Simulation summary

orthorhombic trimanganese silicide (No. 59), (100) facet, 6.1 Å thick by PBEsol+DMFT → max. long-lived d moment (PM state) 1.879 Bohr magnetons, largest instantaneous d-electron local moment 2.659 Bohr magnetons
PtNb2, (101) film, thickness ≈ 12 Å by r2SCAN meta-GGA → E_vac − EF 4.36 eV
tetragonal AlZnCa6 (No. 139), (100) facet, 5.3 Å thick by GGA-PBEsol → E_vac − EF 2.94 eV
orthorhombic indium monosulfide (No. 58), In-site Nb, 1/16 substitution by PBEsol+DMFT → max. long-lived d moment (PM state) 1.023 Bohr magnetons, largest instantaneous d-electron local moment 1.888 Bohr magnetons
orthorhombic strontium carbonate (No. 40), (110) facet, 5.4 Å thick by HSE06 hybrid DFT → calculated Eg 5.10 eV
orthorhombic scandium(III) selenide (No. 70) by GGA-PBEsol → volume 23.2 Å3/atom
rocksalt lead polonide, (001) facet, 13.1 Å thick by HSE06 hybrid DFT → calculated Eg (direct) 1.173 eV
Sb2Si3S9 (P63/m) by HSE06 hybrid DFT → formation enthalpy -0.44 eV/atom
anatase-type zirconium dioxide, (110) facet, 4.2 Å thick by DFT-LDA → valence band maximum below the vacuum level 5.64 eV
trigonal YSb4Te7 (No. 164), Sb-site Pb (3-fold site), 1/12 substitution by PET-OMat-S (machine-learned potential) (remark: doubtful: it includes the strain energy of another functional's geometry) → energy of substitution -1.34 eV
hexagonal RhV3Nb2 (No. 194), vanadium-site Mo, 16.7% Mo doping by rev-vdW-DF2 → density of states N(E) averaged over approximately EF ± 0.4 eV 1.108 states/eV per atom
AgPdSr2, (110) film, about 13 Å thick, with gold in place of the outermost silver by GGA-PBEsol (remark: doubtful) → density of states N(E) averaged over approximately EF ± 0.2 eV 0.534 states/eV per atom
hexagonal AlHgZn2Sr2 (No. 187) by SG4 → density of states N(E) averaged over approximately EF ± 0.4 eV 0.619 states/eV per atom
CaNi2 (P63/mmc), (10-10) surface, 4.3 Å film by r2SCAN meta-GGA (remark: doubtful) → E_vac − EF 2.61 eV
trigonal W4Cr3CN6 (No. 156), W-site vanadium (site 3 of 4), 8.33% V doping by GGA-PBEsol (remark: doubtful) → lattice constant a 2.792 angstrom, cell length c 19.02 angstrom, average nearest-neighbor distance at the 6-coordinate dopant site 2.120 angstrom, lattice volume change on a per-atom basis -0.595 %
rhombohedral Ga4Mn3 (No. 166) by PET-OMat-S (machine-learned potential) → min. optical phonon freq. at Γ (imag. as negative) 81.28 cm^-1
hexagonal PtCa2Ge3 (No. 191), Ge-site Al, 1/12 substitution by PET-OMat-S (machine-learned potential) → energy of substitution 0.20 eV
hexagonal Cu15Ni (No. 187), neutral interstitial H, supercell of 48 atoms, under copper-rich conditions by PET-OMAD-S (machine-learned potential) → formation energy 0.02 eV
trigonal Sn2Si9C (No. 156), neutral vacancy on the Sn sublattice (next to 4 Si), 36-site supercell by GGA-PBEsol → density of states N(E) averaged over approximately EF ± 0.4 eV 0.166 states/eV per atom
GaAl5As3Sb3 (P3m1), Ge substituting for As (next to 1 Al and 3 Ga), 1 in 12 by r²SCAN+SOC → energy of substitution 1.26 eV
monoclinic In6P5As (No. 6) by r²SCAN+SOC → calculated largest energy gap near the Fermi level 0.783 eV, calculated HOMO-LUMO gap 0.783 eV
MgHf2Ni4Al (P-3m1), (10-10) surface, 10.7 Å film by N12 (remark: doubtful: it includes the strain energy of another functional's geometry) → surface energy per unit area 2.42 J m-2
rhombohedral CuAgBa2 (No. 160) by AM05 → volume 36.2 Å3/atom
rhombohedral Sr2AsCl (No. 166) by r²SCANh → calculated largest energy gap near the Fermi level 2.178 eV, calculated HOMO-LUMO gap 2.178 eV
TiN3Cl3 (P-1), neutral Ti vacancy, 28-atom cell by DFT-LDA (remark: doubtful: the moment doesn't fit the electron count, so bands are partly filled on this k-mesh) → calculated largest energy gap near the Fermi level 1.694 eV, calculated HOMO-LUMO gap 0.000 eV
tetragonal Al4Sc5La (No. 123), (101) facet, 13.2 Å thick by vdW-DF3-opt2 (remark: doubtful: it includes the strain energy of another functional's geometry) → surface energy per unit area 1.52 J m-2
tetragonal AlB2P2As (No. 119), (100) facet, 8.6 Å thick by HSE06 hybrid DFT (remark: doubtful) → E_vac − EF 4.97 eV
cubic FeBaO3 (No. 221), Ba-site Lu, 1/8 substitution by r2SCAN meta-GGA → density of states N(E) averaged over approximately EF ± 0.4 eV 0.195 states/eV per atom, net μ_spin per cell 31.97 Bohr magnetons, largest atomic spin magnetic moment 3.439 Bohr magnetons
MoFe2Pt3 (P4/mmm), (110) surface, 7.6 Å film by r2SCAN meta-GGA → surface energy per unit area 2.47 J m-2
monoclinic Ru3Ba2O10 (No. 12) by r2SCAN meta-GGA → lattice constant a 11.76 angstrom, lattice parameter b 5.589 angstrom, cell length c 6.595 angstrom, crystal density 5.803 g cm⁻³, average nearest-neighbor distance ⟨dNN⟩ 2.015 angstrom, conventional unit-cell parameter β 103.1 °
tetragonal Ga2PdRu (No. 123), (110) facet, 6.5 Å thick by HSE06 hybrid DFT → calculated Eg 0.00 eV
monoclinic ZrHfSe3Te (No. 12), sheet, 3-layer by HISS → CBM depth below vacuum 5.11 eV